Calculated properties

GaAlSe3 (space group R3c, rhombohedral); PBEsol; bulk modulus K: 78 GPa
TlNbO4 (space group Pnc2, orthorhombic); SevenNet-l3i5 (machine-learned potential); bulk modulus K: 115 GPa